## anatase hafnium oxide [I4_1/amd]
SCAN results
remark: doubtful: it includes the strain energy of another functional's geometry
energy relative to the Pca21 structure: 8.92 meV/atom